Calculated properties

## trigonal Al₂AsSb (P3m1), at 2 gigapascals
DFT (r2SCAN) results
lattice parameter along the a axis: 4.137 angstrom
lattice parameter c: 6.840 angstrom
crystal density: 4.105 g/cm^3
average nearest-neighbor distance ⟨d_NN⟩: 2.498 angstrom
smallest first-neighbour distance of aluminum: 2.450 angstrom
largest Al–ligand distance in the first coordination shell: 2.647 angstrom